DFT results

GeNi2Zn2 (#164) by AM05 (remark: doubtful: the average over energy may be far from the value at the Fermi level itself, and can even change the other way) -> electronic density of states near the Fermi level (within about 0.2 eV) 0.438 states/eV per atom
Al2As5Ga2In2Sb (#1) by DFT (LDA) -> average volume per atom 24.8 Å³ per atom
CaPS3 (R-3) by r²SCAN+D3(BJ) -> harmonic average of the effective mass of holes over crystal directions 1.469 m_e
LaSc2NC2 (P-3m1), on the lattice of LaSc2NO2 by mBEEF -> electronic density of states near the Fermi level (within about 0.2 eV) 0.947 states/eV per atom
PbSi2Ge3 (P3m1) by MS-B86bl -> average volume per atom 24.5 Å³ per atom
Ir2MoTa (#119) by PBEsol+DMFT -> maximum dynamically screened moment of a d shell in the paramagnetic state 0.207 μB, largest instantaneous d-electron local moment 1.776 μB, quasiparticle mass enhancement 1/Z 1.083
Ag2HSeI (P21/m), on the lattice of K2HSeI by DFT (r2SCAN) (remark: without LO-TO splitting) -> top zone-centre optical mode 2357 1/cm
ordered CuS0.8Te0.2 (#160) by MACE-MPA-0 (machine-learned potential) -> average volume per atom 19.3 Å³ per atom
ordered VSe1.25S0.75 (#8) by r²SCAN+D3(BJ) -> magnetic moment 0.35 Bohr magnetons per atom
CaCl2Hg (#166), +3.38% shear strain between [0001] and [11-20] by DFT (r2SCAN) -> ΔE vs. the undeformed cell 0.241 meV per atom, stress in shear 0.068 GPa
BrF2Rb (#194), +1.5% shear strain between [0001] and [1-100] by PET-OMat-S (machine-learned potential) -> ΔE vs. the undeformed cell -0.014 meV per atom, stress in shear -0.011 GPa
Na5H4Cl (Immm) by SOGGA -> elastic Debye temperature θD 427.4 K